alpha-strontium cyanamide, Li dopant on a Sr site, optimal growth conditions for forming the defect by r2SCAN with HSE06 band edges (remark: further charges may be stable) => energy of defect formation with the Fermi level at the gap centre 1.89 eV
In12Ga4Ir2O15 in #34, Ga vacancy, 4c position, (x, y, z) = (0.22, 0.75, 0.49), growth chemical potentials minimizing the defect's E_form by r2SCAN with HSE06 band edges (remark: further charges may be stable; By its imaginary polar vibration the perfect crystal would distort at 0 K, and these numbers are for the undistorted form) => energy of defect formation with the Fermi level at the gap centre 3.37 eV
C14H10N6S4Zn in #18, C vacancy, 4c site (0.1, 0.3, 0.12), in equilibrium with the host's decomposition products by r2SCAN+rVV10 with HSE06 band edges (remark: further charges may be stable) => energy of defect formation with the Fermi level at the gap centre 0.53 eV
Nb2Se9 in #2, Br dopant on a Se site, 2i site at (0.23, 0.43, 0.09), under the growth conditions most favorable for the defect by r2SCAN+rVV10 with HSE06 band edges (remark: further charges may be stable) => energy of defect formation with the Fermi level at the gap centre 0.54 eV
CdBeTe2 in #122, Li dopant on a Be site, optimal growth conditions for forming the defect by r2SCAN+rVV10 with HSE06 band edges => energy of defect formation with the Fermi level at the gap centre -0.18 eV
calcium gallate in #14, Si dopant on a Ga site, at (0.29, 0.61, 0.62), Wyckoff 4e, for the growth condition that minimizes the defect's E_f by r2SCAN with HSE06 band edges => energy of defect formation with the Fermi level at the gap centre -0.78 eV
Li7TaO6 in #146, Er dopant on a Li site, Wyckoff position 3a at (0, 0, 0), chemical potentials most favourable to the defect by r2SCAN with HSE06 band edges (remark: further charges may be stable) => energy of defect formation with the Fermi level at the gap centre -0.31 eV
MgBe2Te3 in #9, Mg-on-Be antisite defect, Wyckoff position 4a at (0.5, 0.24, 0.99), chemical potentials most favourable to the defect by r2SCAN+rVV10 with HSE06 band edges => energy of defect formation with the Fermi level at the gap centre 0.17 eV